Computed values

According to AM05, monoclinic Y6AsSb5 (space group C2/m) has a density of states within about 0.4 eV of the Fermi level of 0.166 states/eV per atom.
At the LDA level, a neutral vacant S site (Va_S) (next to 1 Bi and 2 Sb) in a sheet of Bi2Sb2S3Te3 (20-atom supercell) shows an electron affinity of 4.73 eV.
According to HSE06, Fe substituting for V in ilmenite-type CuVO3 (space group R-3) (1 in 8) (remark: doubtful) has a calculated widest gap near the Fermi level of 0.301 eV.
According to GGA-PBEsol, a (010)-oriented monoclinic HgCd2Se2Te surface (space group Cm) (11.0 Å thin film) has an electron affinity of 4.48 eV.